Simulation summary

## B4KO6 (R-3)
r²SCAN results
compression modulus: 50 GPa

## CuNb3O8 (P21/m)
r2SCAN+U+rVV10 results
compression modulus: 34 GPa

## LuPdSn (F-43m)
r²SCAN results
compression modulus: 97 GPa

## Sr2GaAl (Amm2)
r2SCAN+rVV10 results
compression modulus: 32 GPa

## BrC10Ga5Hf14Sc2 (P-6m2)
r²SCAN results
compression modulus: 155 GPa

## PPt8Te7 (P-4m2)
r²SCAN results
compression modulus: 94 GPa

## AlGaPt (F-43m)
r²SCAN results
compression modulus: 141 GPa

## AlCd (P63/mmc)
r2SCAN+rVV10 results
compression modulus: 66 GPa